| Compound | System | Theory | Remark | Result |
|---|---|---|---|---|
| InGaZnO4 quenched into the amorphous state at 3 K ps⁻¹ | O atom (neighbours Ga at 1.97 Å (which has 3 O), In at 2.20 Å (5 O), In at 2.23 Å (4 O), In at 2.37 Å (6 O); 2.64 Å from the defect) at an O vacancy (charge +1; the missing O was bonded to 1 In, 1 Ga and 2 Zn; nearest metals Ga at 1.8 Å, Zn at 1.9 Å, In at 2.5 Å, Zn at 2.8 Å and Ga at 3.6 Å) | HSE06 on r²SCAN geometries | not checked against measurements; a learned potential made the glass; it may ionize in a larger cell; this form is never the stable one in HSE06 | ¹⁷O Fermi contact term -98.0 MHz; ¹⁷O hyperfine principal value (smallest in magnitude) -89.0 MHz; ¹⁷O HFC tensor principal value of intermediate magnitude -90.0 MHz; largest-magnitude principal value of the ¹⁷O hyperfine tensor -116 MHz |
| P4mm BaTiO3(001) ferroelectric capacitor with SrO-terminated SrRuO3(001) top and bottom electrodes in short circuit | 13 cation planes thick, ending in TiO2, cubic perovskite SrRuO3 strained to fit the film, abrupt single-domain model, planes counted from the interface that the polarization points away from | r²SCAN+rVV10 | not checked against measurements | average atoms-in-molecules (AIM) charge per cation in cation layer 7 2.30 e; average atoms-in-molecules (AIM) charge per cation in cation layer 8 1.56 e; average atoms-in-molecules (AIM) charge per cation in cation layer 9 2.30 e; average atoms-in-molecules (AIM) charge per cation in cation layer 10 1.56 e; average atoms-in-molecules (AIM) charge per cation in cation layer 11 2.31 e; average atoms-in-molecules (AIM) charge per cation in cation layer 12 1.56 e |